Simulation summary

## ordered ScZn0.25Cd0.75Sn (space group Imm2, No. 44)
PBEsol results
remark: doubtful: the cell and its end members may not have kept one structure
formation energy referenced to the P63/mmc phases of ScZnSn and ScCdSn: 7.108 meV atom⁻¹